## Na3BO3 in P21/c
r2SCAN results
formation enthalpy: -2.14 eV atom⁻¹

## (H3O)PbI3 in R-3
r2SCAN results
formation enthalpy: -0.70 eV atom⁻¹

## YScGe2 in Amm2
r2SCAN results
formation enthalpy: -0.91 eV atom⁻¹

## Zr2Te5S in #6
r2SCAN+D4 results
formation enthalpy: -0.91 eV atom⁻¹

## Ti2Ge2SbTe in #129
r2SCAN results
formation enthalpy: -0.53 eV atom⁻¹

## MgZn(OH)4 in #164
HSE06+D3 results
formation enthalpy: -1.54 eV atom⁻¹

## Pb2SiO4 in C2
r2SCAN results
formation enthalpy: -2.00 eV atom⁻¹
measured: Pb2SiO4 (phase not stated): formation enthalpy -312.7 kcal/mol (298 K)

## Ba2BiTaO6 in #148
r2SCAN+rVV10 results
formation enthalpy: -2.84 eV atom⁻¹

## CaNiGeH in #129
PBEsol results
formation enthalpy: -0.57 eV atom⁻¹

## ScFeIr6 in Fm-3m
r2SCAN results
formation enthalpy: -0.35 eV atom⁻¹

## La3Nb2N6 in #139
r2SCAN results
formation enthalpy: -1.56 eV atom⁻¹

## La2O(CN2)2 in C2/c
r2SCAN+rVV10 results
formation enthalpy: -1.52 eV atom⁻¹

## Cs2TeSeS in #4
r2SCAN+rVV10 results
formation enthalpy: -1.04 eV atom⁻¹

## SnTaN2 in P63/mmc
r2SCAN results
formation enthalpy: -0.50 eV atom⁻¹

## TlCuSnS3 in #63
r2SCAN results
formation enthalpy: -0.41 eV atom⁻¹

## KPt3(CN)7 in C2
r2SCAN results
formation enthalpy: 0.07 eV atom⁻¹